Q: What does LAK ΔSCF on r²SCAN geometries give for the metal atom (of those within 4 Å) whose 1s level changes most at interstitial H (charge +1) in underdense amorphous InGaZnO4 of density 5.53 g/cm³ (remark: not checked against measurements; a learned potential made the glass; without the cell's charged background, about 0.2 eV higher per unit of positive charge; some sites include a lasting rearrangement of the glass)?
A: The core-level Ga 2p binding-energy shift (relative to its element's mean in the defect-free film, mean over 10 sites where that is Ga) is 0.27 eV, the core-level Ga 2p binding-energy shift (relative to its element's mean in the defect-free film, lowest of 10 sites where that is Ga) is -0.10 eV, the core-level Ga 2p binding-energy shift (relative to its element's mean in the defect-free film, highest of 10 sites where that is Ga) is 0.72 eV, the core-level In 3d binding-energy shift (relative to its element's mean in the defect-free film, mean over 11 sites where that is In) is 0.23 eV, the core-level In 3d binding-energy shift (relative to its element's mean in the defect-free film, lowest of 11 sites where that is In) is -0.30 eV and the core-level In 3d binding-energy shift (relative to its element's mean in the defect-free film, highest of 11 sites where that is In) is 0.72 eV.

Q: What does r²SCAN ΔSCF on r²SCAN+rVV10 geometries give for a surface Rh atom (bonded to 9 Rh, and to C of the adsorbate; 0.2 Å above the adsorbate-free surface's top heavy atom; one of 2 alike) beside intact adsorbed CoCp(CO)2 on bare Rh(111) (coverage 1.01 per nm²) (remark: its lab check passed, but had no case like this; at best metastable, as a reacted form is lower)?
A: The core-level Rh 3d5/2 binding energy (from the Fermi level, calibrated to one measured line) is 307.34 eV, the core-level Rh 3d5/2 binding-energy shift (relative to the substrate's own line) is 0.12 eV, the initial-state part of the Rh 3d5/2 shift (relative to the substrate's own line) is -0.15 eV and the final-state (screening) part of the Rh 3d5/2 shift (relative to the substrate's own line) is 0.27 eV.

Q: What does DD-RSH-CAM give for interstitial Ag in beta-Ga2O3 (C2/m)?
A: The distance from the Ag atom to its nearest neighbour, O (charge +5) is 1.93 Å, the distance from the Ag atom to its nearest neighbour, O (charge +4) is 1.97 Å, the distance from the Ag atom to its nearest neighbour, O (charge +3) is 1.87 Å, the distance from the Ag atom to its nearest neighbour, O (charge +2) is 1.95 Å and the distance from the Ag atom to its nearest neighbour, O (charge +1) is 2.02 Å.

Q: What does r²SCAN with semicore states give for an O atom (bonded to 2 In, 1 Ga and 1 Zn at 1.92 to 2.38 Å) in non-crystalline In–Ga–Zn oxide with [In]:[Ga]:[Zn] = 4:2:3 (no defects, quench #6) (remark: such values missed their lab check; a learned potential made the glass)?
A: The quadrupole coupling C_Q of ¹⁷O is 4.28 MHz.